Simulation summary

scandium indium tungsten oxide ScInW₂O₈ in P3̄m1, #164 by CAM-B3LYP+SOC -> theoretical largest energy gap near the Fermi level 8.017 eV, theoretical HOMO-LUMO gap 8.017 eV, shear modulus (VRH average) 16.98 GPa, VRH-averaged elastic modulus E 42.93 GPa, elastic stiffness constant C11 92.02 GPa, elastic stiffness constant C12 43.80 GPa
alpha-NiMoO₄ by r²SCAN+rVV10 -> theoretical largest energy gap near the Fermi level 2.311 eV, theoretical HOMO-LUMO gap 2.311 eV [experimental value: band gap 2.2 eV]
yttrium scandium indium nitride Y₂Sc₅InN₈ in R3m, #160, S dopant on a N site (S(N)) (site 3 of 8), on 1 of 24 sublattice sites by r²SCAN+D3(BJ) -> theoretical largest energy gap near the Fermi level 0.575 eV, theoretical HOMO-LUMO gap 0.000 eV
Zn2GeSiN4 in Pm, neutral Si-on-Ge antisite, 32-atom cell by DSH -> theoretical largest energy gap near the Fermi level 2.743 eV, theoretical HOMO-LUMO gap 2.743 eV
yttrium scandium indium nitride YScInN₃ in Pmmn, #59 by DFT-LDA -> theoretical largest energy gap near the Fermi level 1.120 eV, theoretical HOMO-LUMO gap 1.120 eV
ordered CaSe₀.₅Te₀.₅ in P4/mmm, #123, As dopant on a Se site (As(Se)), 10% As substitution by RS-DDH -> theoretical largest energy gap near the Fermi level 1.387 eV, theoretical HOMO-LUMO gap 1.109 eV, M_tot per cell 1 μB
orthorhombic CaZrO₃ in Pnma, #62, Ta dopant on a Ca site (Ta(Ca)), on 1 of 8 sublattice sites by HISS -> theoretical largest energy gap near the Fermi level 4.175 eV, theoretical HOMO-LUMO gap 2.108 eV, M_tot per cell 1 μB, largest local spin magnetic moment μ_spin 0.490 μB
Ga₄Al₂P₃Sb₃ in Pm, #6, neutral Al on the Ga site (Al(Ga)) (next to 3 P and 1 Sb), 24-atom supercell by PBE0 -> theoretical largest energy gap near the Fermi level 1.267 eV, theoretical HOMO-LUMO gap 1.267 eV
cadmium mercury zinc sulfide CdHgZn₂S₄ in I4̄, #82, neutral Hg-site vacancy (V(Hg)), 32-atom supercell by HSE (remark: doubtful: the moment doesn't fit the electron count, so bands are partly filled on this k-mesh) -> theoretical largest energy gap near the Fermi level 1.615 eV, theoretical HOMO-LUMO gap 0.000 eV, M_tot per cell 1.75 μB, largest local spin magnetic moment μ_spin 0.263 μB
Ca2WO5 in C2, Ag substituting for Ca, 1 in 8 by HISS (remark: doubtful: the cell isn't fully relaxed) -> theoretical largest energy gap near the Fermi level 3.045 eV, theoretical HOMO-LUMO gap 3.045 eV, M_tot per cell 1 μB, largest local spin magnetic moment μ_spin 0.534 μB
orthorhombic LaGaO₃ in Pnma, #62, Cd dopant on a Ga site (Cd(Ga)), on 1 of 8 sublattice sites by r²SCAN+rVV10 -> theoretical largest energy gap near the Fermi level 3.973 eV, theoretical HOMO-LUMO gap 0.000 eV [experimental value: undoped LaGaO3 (orthorhombic perovskite, Pnma): band gap 4.4 eV]
lithium lanthanum iron oxide LiLa₂FeO₆ in R3̄, #148 by BLYP+U (remark: not the ground state) -> theoretical largest energy gap near the Fermi level 1.329 eV, theoretical HOMO-LUMO gap 1.329 eV